Simulation summary

formula & space group & method & result \\
\hline
palladium monogermanide (PdGe) & R-3m & r2SCAN meta-GGA & product of resistivity and electron mean free path in the ab plane 8.610 10⁻¹⁶ Ω m²; ρλ along the c-axis 9.425 10⁻¹⁶ Ω m² \\
Y$_{2}$IrPdC & P4/mmm & DFT (PBEsol) & product of resistivity and electron mean free path in the ab plane 22.39 10⁻¹⁶ Ω m²; ρλ along the c-axis 8.209 10⁻¹⁶ Ω m²; Hill-averaged Poisson ratio 0.308; aggregate compressional wave velocity V$_{P}$ 4.908 km s⁻¹; transverse elastic wave velocity in the polycrystal 2.585 km s⁻¹; elastic-constant Debye temperature T$_{D}$ 326.3 K \\
CaZrB$_{4}$ & P6/mmm & DFT (PBEsol) & product of resistivity and electron mean free path in the ab plane 12.78 10⁻¹⁶ Ω m²; ρλ along the c-axis 19.00 10⁻¹⁶ Ω m²; Hill-averaged Poisson ratio 0.142; aggregate compressional wave velocity V$_{P}$ 9.447 km s⁻¹; transverse elastic wave velocity in the polycrystal 6.100 km s⁻¹; elastic-constant Debye temperature T$_{D}$ 896.7 K \\
La$_{3}$SeS$_{2}$ & P-3m1 & DFT (PBEsol) & product of resistivity and electron mean free path in the ab plane 13.68 10⁻¹⁶ Ω m²; ρλ along the c-axis 13.91 10⁻¹⁶ Ω m²; Hill-averaged Poisson ratio 0.294; aggregate compressional wave velocity V$_{P}$ 4.774 km s⁻¹; transverse elastic wave velocity in the polycrystal 2.580 km s⁻¹; elastic-constant Debye temperature T$_{D}$ 291.7 K \\